First-principles data

DFT-r2SCAN gives a (210) slab of pyrite-type SnN2 a surface energy per unit area of 1.80 J/m^2.
r2SCAN+U predicts that a (010) slab of Fe2Pb2Si2O9 (space group Pbcn) has a surface energy per unit area of 0.60 J/m^2.